Calculated properties

Compound & Case & Functional & Remark & Quadrupole coupling constant C_Q of ¹¹⁵In [MHz] \\
\hline
amorphous InGaZnO4 & In atom (bonded to 5 O; to 6 O without the defect; 3.93 Å from the defect) at interstitial H (charge -1; as H on metal; nearest metals Ga at 1.6 Å, Zn at 1.8 Å, Ga at 2.9 Å, In at 3.0 Å and Ga at 3.2 Å) & HSE06 on r²SCAN geometries & such values missed their lab check, which had only other elements; a learned potential made the glass; usually not the lowest form at this charge & -202 \\